DFT results

monoclinic Tb2Te4O11 [C2/c] was studied in DFT (r2SCAN), where its avg. on-site spring constant k of Tb equals 214 N/m, its avg. on-site spring constant k of Te equals 467 N/m and its avg. on-site spring constant k of O equals 204 N/m.
AgCuGaF6 [C2/c] was studied in DFT (r2SCAN), where its avg. on-site spring constant k of Ag equals 55 N/m, its avg. on-site spring constant k of Cu equals 224 N/m, its avg. on-site spring constant k of Ga equals 357 N/m and its avg. on-site spring constant k of F equals 123 N/m.
orthorhombic BiSbO3 [Pnnm] was studied in r2SCAN+rVV10, where its avg. on-site spring constant k of Bi equals 269 N/m, its avg. on-site spring constant k of Sb equals 301 N/m and its avg. on-site spring constant k of O equals 181 N/m.
Within DFT (r2SCAN), orthorhombic Cu2SnSeS2 [Cmc2_1] is found to have an avg. on-site spring constant k of Cu of 60 N/m, an avg. on-site spring constant k of Sn of 176 N/m, an avg. on-site spring constant k of Se of 111 N/m and an avg. on-site spring constant k of S of 139 N/m.
Within r2SCAN+U, hexagonal Ba3Fe2PtO9 [P6_3mc] is found to have an avg. on-site spring constant k of Ba of 101 N/m, an avg. on-site spring constant k of Fe of 277 N/m, an avg. on-site spring constant k of Pt of 646 N/m and an avg. on-site spring constant k of O of 147 N/m.
Within DFT (r2SCAN), Ni2Si [Pnma] is found to have an avg. on-site spring constant k of Ni of 160 N/m and an avg. on-site spring constant k of Si of 184 N/m.
Within DFT (r2SCAN), β-AgAlO2 is found to have an avg. on-site spring constant k of Ag of 51 N/m, an avg. on-site spring constant k of Al of 434 N/m and an avg. on-site spring constant k of O of 262 N/m.
Within DFT (r2SCAN), La3ONSe2 [C2/m] is found to have an avg. on-site spring constant k of La of 159 N/m, an avg. on-site spring constant k of O of 108 N/m, an avg. on-site spring constant k of N of 150 N/m and an avg. on-site spring constant k of Se of 77 N/m.
Within DFT (r2SCAN), monoclinic ScMoO4F [C2/m] is found to have an avg. on-site spring constant k of Sc of 254 N/m, an avg. on-site spring constant k of Mo of 995 N/m, an avg. on-site spring constant k of O of 266 N/m and an avg. on-site spring constant k of F of 116 N/m.
parawollastonite (CaSiO3) [P2_1/c] was studied in DFT (r2SCAN), where its avg. on-site spring constant k of Ca equals 142 N/m, its avg. on-site spring constant k of Si equals 752 N/m and its avg. on-site spring constant k of O equals 315 N/m.
rhombohedral SiAsSe3 [R-3] was studied in r2SCAN+rVV10, where its avg. on-site spring constant k of Si equals 252 N/m, its avg. on-site spring constant k of As equals 125 N/m and its avg. on-site spring constant k of Se equals 117 N/m.
Within r2SCAN+rVV10, Bi2Sn2Te5 [P-3m1] is found to have an avg. on-site spring constant k of Bi of 66 N/m, an avg. on-site spring constant k of Sn of 72 N/m and an avg. on-site spring constant k of Te of 68 N/m.
vacancy-ordered double perovskite Rb2PdCl6 was studied in r2SCAN+rVV10, where its avg. on-site spring constant k of Rb equals 27 N/m, its avg. on-site spring constant k of Pd equals 371 N/m and its avg. on-site spring constant k of Cl equals 82 N/m.
YAlS3 [Pnma] was studied in DFT (r2SCAN), where its avg. on-site spring constant k of Y equals 128 N/m, its avg. on-site spring constant k of Al equals 118 N/m and its avg. on-site spring constant k of S equals 127 N/m.
Within DFT (r2SCAN), rhombohedral ZnSiAs2 [R3m] is found to have an avg. on-site spring constant k of Zn of 127 N/m, an avg. on-site spring constant k of Si of 170 N/m and an avg. on-site spring constant k of As of 168 N/m.
Within r2SCAN+U, orthorhombic ZnCo3F8 [C222] is found to have an avg. on-site spring constant k of Zn of 191 N/m, an avg. on-site spring constant k of Co of 201 N/m and an avg. on-site spring constant k of F of 111 N/m.
AuIr5S8 [F-43m] was studied in DFT (r2SCAN), where its avg. on-site spring constant k of Au equals 71 N/m, its avg. on-site spring constant k of Ir equals 239 N/m and its avg. on-site spring constant k of S equals 193 N/m.
Within DFT (r2SCAN), orthorhombic LaMn2SiN [Cmcm] is found to have an avg. on-site spring constant k of La of 131 N/m, an avg. on-site spring constant k of Mn of 161 N/m, an avg. on-site spring constant k of Si of 144 N/m and an avg. on-site spring constant k of N of 154 N/m.
Within DFT (r2SCAN), hexagonal Zn2Sn3O8 [P6_3mc] is found to have an avg. on-site spring constant k of Zn of 131 N/m, an avg. on-site spring constant k of Sn of 431 N/m and an avg. on-site spring constant k of O of 215 N/m.
Within DFT (r2SCAN), monoclinic SrGa4O7 [C2/c] is found to have an avg. on-site spring constant k of Sr of 115 N/m, an avg. on-site spring constant k of Ga of 381 N/m and an avg. on-site spring constant k of O of 253 N/m.
monoclinic GdCu2O4 [C2/c] was studied in DFT (r2SCAN), where its avg. on-site spring constant k of Gd equals 197 N/m, its avg. on-site spring constant k of Cu equals 312 N/m and its avg. on-site spring constant k of O equals 196 N/m.
orthorhombic ordered HgSe0.25S0.75 [Pmn2_1] was studied in r2SCAN+rVV10, where its avg. on-site spring constant k of Hg equals 67 N/m, its avg. on-site spring constant k of Se equals 111 N/m and its avg. on-site spring constant k of S equals 111 N/m.
Within DFT (r2SCAN), Ca2BN2F [Pnma] is found to have an avg. on-site spring constant k of Ca of 126 N/m, an avg. on-site spring constant k of B of 603 N/m, an avg. on-site spring constant k of N of 364 N/m and an avg. on-site spring constant k of F of 75 N/m.
PtGaO4 [I41md] was studied in DFT (r2SCAN), where its avg. on-site spring constant k of Pt equals 730 N/m, its avg. on-site spring constant k of Ga equals 236 N/m and its avg. on-site spring constant k of O equals 267 N/m.
Within r2SCAN+rVV10, Sr2Hf3S8 [C2/m] is found to have an avg. on-site spring constant k of Sr of 84 N/m, an avg. on-site spring constant k of Hf of 186 N/m and an avg. on-site spring constant k of S of 125 N/m.
monoclinic Ba2Pd(PO4)2 [C2/m] was studied in DFT (r2SCAN), where its avg. on-site spring constant k of Ba equals 101 N/m, its avg. on-site spring constant k of Pd equals 337 N/m, its avg. on-site spring constant k of P equals 985 N/m and its avg. on-site spring constant k of O equals 324 N/m.
Within r2SCAN+U, rhombohedral NiSnO3 [R3c] is found to have an avg. on-site spring constant k of Ni of 207 N/m, an avg. on-site spring constant k of Sn of 401 N/m and an avg. on-site spring constant k of O of 219 N/m.
Within r2SCAN+rVV10, monoclinic AlSe [C2/m] is found to have an avg. on-site spring constant k of Al of 152 N/m and an avg. on-site spring constant k of Se of 127 N/m.
Within DFT (r2SCAN), monoclinic Na2Sb2(C2O4)F6 [C2/c] is found to have an avg. on-site spring constant k of Na of 60 N/m, an avg. on-site spring constant k of Sb of 315 N/m, an avg. on-site spring constant k of C of 849 N/m, an avg. on-site spring constant k of O of 407 N/m and an avg. on-site spring constant k of F of 120 N/m.
Within DFT (r2SCAN), rhombohedral CuNO3 [R-3c] is found to have an avg. on-site spring constant k of Cu of 59 N/m, an avg. on-site spring constant k of N of 778 N/m and an avg. on-site spring constant k of O of 320 N/m.
rhombohedral AgTaO3 [R3c] was studied in DFT (r2SCAN), where its avg. on-site spring constant k of Ag equals 54 N/m, its avg. on-site spring constant k of Ta equals 389 N/m and its avg. on-site spring constant k of O equals 192 N/m.
Within DFT (r2SCAN), orthorhombic Na3Ca2BiO6 [Fddd] is found to have an avg. on-site spring constant k of Na of 56 N/m, an avg. on-site spring constant k of Ca of 156 N/m, an avg. on-site spring constant k of Bi of 452 N/m and an avg. on-site spring constant k of O of 141 N/m.